Ce8Pt2ZrO20 (C2/m, monoclinic) was studied in r²SCAN+U, where its K0 equals 188 GPa.
Within the study of a defect (r²SCAN, along one configuration coordinate), P on S's site in Li2CdSiS4 (Pmn21) is found to have a width of the acceptor-related luminescence band at room temperature of 0.46 eV and a Huang–Rhys parameter S of the defect center of 13.8.